{"compound": "tetragonal MgTaCoAu", "space_group": "P4mm, No. 99", "method": "PET-OMat-S (machine-learned potential)", "bulk modulus [GPa]": 85}
{"compound": "monoclinic Y3Ru2Zn4", "space_group": "C2/m, No. 12", "method": "r2SCAN", "volume [Å³/atom]": 19.4}
{"compound": "cubic TlVN2", "space_group": "Fd-3m, No. 227", "method": "HSE06", "remark": "without LO-TO splitting", "top optical phonon [cm-1]": 1125}
{"compound": "rhombohedral Li3WO3H3", "space_group": "R3, No. 146", "method": "r2SCAN", "calculated smallest direct gap [eV]": 3.655}